Calculated properties

At the EAM (force field) level, W3Ta8Mo in Immm, orthorhombic (under 8 GPa) shows a frequency of the lowest Γ-point optical mode (negative values denote imaginary frequencies) of 70.93 cm^-1.